1. monoclinic HfO<sub>2</sub> in P2<sub>1</sub>/c, #14, Si<sub>Hf</sub>-Si<sub>Hf</sub> complex, spin magnetic moments of 1 and 0 μB in charge states +1 and 0, respectively: DD-r2SCAN ε(0/+1) − E<sub>v</sub> 1.38 eV, E<sub>c</sub> − ε(0/+1) 5.20 eV
2. Mn on Mo's site beside an adatom of H in free-standing monolayer 2H-MoTe2: HSE06 hybrid DFT (remark: the same atoms are lower as another defect; such values missed their lab check) ε(0/+1) − E<sub>v</sub> 0.32 eV, E<sub>c</sub> − ε(0/+1) 1.25 eV, (+1/0) charge transition level relative to the vacuum level -4.90 eV, ε(−1/0) − E<sub>v</sub> 0.85 eV, E<sub>c</sub> − ε(−1/0) 0.71 eV, (0/-1) charge transition level relative to the vacuum level -4.36 eV
3. cubic diamond (C), Au<sub>C</sub>, spin magnetic moments of 2 and 1 μB in charge states -1 and -2, respectively: HISS (remark: this method missed its lab check) ε(−2/−1) − E<sub>v</sub> 5.06 eV, E<sub>c</sub> − ε(−2/−1) 0.96 eV
4. diamond cubic Si in Fd-3m, Pt on Si's site next to interstitial F, net spin 0 μB at charge +1 and 1 μB at charge 0, in a metastable form at charge +1: r2SCAN meta-GGA (remark: this method missed its lab check) ε(0/+1) − E<sub>v</sub> 0.39 eV, E<sub>c</sub> − ε(0/+1) 0.38 eV
5. wurtzite ZnO, Ga<sub>Zn</sub>-Va<sub>Zn</sub> complex, spin magnetic moments of 2 and 1 μB in charge states +1 and 0, respectively: DD-r2SCAN ε(0/+1) − E<sub>v</sub> 0.96 eV, E<sub>c</sub> − ε(0/+1) 2.39 eV
6. α-NbO<sub>2</sub> in I4<sub>1</sub>/a, #88, F<sub>O</sub>, 16f Wyckoff site, 3 Nb neighbours, mean distance 2.08 Å: DD-RSH-CAM (remark: a lower state may be missing; a less sure level; may be too shallow; this method missed its lab check) ε(0/+1) − E<sub>v</sub> 1.13 eV, E<sub>c</sub> − ε(0/+1) 0.40 eV
7. YAG (Y3Al5O12) in Ia-3d, Cu on Y's site: G0W0@r2SCAN + r2SCAN relaxation energies (remark: less sure for a partly filled d or f shell; the host's gap may be too narrow; a doubtful quasiparticle; not converged with the cell's size; not checked against measurements) ε(−1/0) − E<sub>v</sub> 1.77 eV
8. α-Al2O3 in R-3c, Y on Al's site next to a vacancy of O, net spin 0 μB at charge 0 and 1 μB at charge -1: DD-r2SCAN ε(−1/0) − E<sub>v</sub> 7.99 eV, E<sub>c</sub> − ε(−1/0) 2.16 eV
9. quartz (SiO<sub>2</sub>) in P3<sub>2</sub>21, #154, Va<sub>Si</sub>-H<sub>i</sub> complex, total spin moment of 1 μB in the 0 charge state and 0 μB in the -1 charge state, with a metastable structure in the -1 charge state: DD-r2SCAN ε(−1/0) − E<sub>v</sub> 5.80 eV, E<sub>c</sub> − ε(−1/0) 4.78 eV
10. HfZrO<sub>4</sub> in Pc, #7, C<sub>O</sub>-Ta<sub>Hf</sub> complex, ordered phase of the alloy, minimum-energy defect configuration at each q: HSE06 hybrid DFT (remark: its two charges lie on unlike sites or axes; not checked against measurements) ε(−3/−1) − E<sub>v</sub> 5.22 eV, pressure dependence of the (-1/-3) level above E<sub>V</sub>, d(E<sub>T</sub> − E<sub>V</sub>)/dP 22 meV/GPa, d(E<sub>C</sub> − E<sub>T</sub>)/dp, -1/-3 level -11 meV/GPa
11. zircon-type ZrSiO<sub>4</sub>, Re<sub>Zr</sub>: G0W0@r2SCAN + r2SCAN relaxation energies (remark: spin-orbit coupling matters here, and is left out; less sure for a partly filled d or f shell; a charge may not be stable; the carriers may be the host's own; the host's gap may be too narrow; not converged with the cell's size; not checked against measurements) ε(−3/−2) − E<sub>v</sub> 6.80 eV
12. MgAl<sub>2</sub>O<sub>4</sub> spinel, C<sub>O</sub>: HSE06 hybrid DFT (remark: an unsure finite-size correction; the host's gap may be too narrow) ε(+4/+6) − E<sub>v</sub> 1.30 eV, E<sub>c</sub> − ε(+4/+6) 5.89 eV
13. Si2CN4 in Aea2, Ag on C's site: DD-RSH-CAM (remark: less sure for a partly filled d or f shell) ε(−3/−2) − E<sub>v</sub> 4.66 eV, E<sub>c</sub> − ε(−3/−2) 2.80 eV
14. galena (PbS) in Fm-3m, F on S's site: DD-RSH-CAM + a hydrogenic model with r2SCAN's band mass (remark: spin-orbit coupling matters here, and is left out; this method missed its lab check) ε(0/+1) − E<sub>v</sub> 0.59 eV, E<sub>c</sub> − ε(0/+1) 0.00 eV
15. monoclinic ZrO<sub>2</sub> in P2<sub>1</sub>/c, #14, Cl<sub>O</sub>, oxygen site having 3 zirconium neighbours, mean distance 2.09 Å, excess of spin-up over spin-down worth 0 μB at charge +1 and 1 μB at charge 0: DD-r2SCAN ε(0/+1) − E<sub>v</sub> 5.31 eV, E<sub>c</sub> − ε(0/+1) 0.70 eV
16. rutile SnO2 in P42/mnm, Cr on Sn's site, net spin 1 μB at charge +1 and 2 μB at charge 0: HSE06 hybrid DFT (remark: the spin is unsure) ε(0/+1) − E<sub>v</sub> 0.41 eV, E<sub>c</sub> − ε(0/+1) 2.45 eV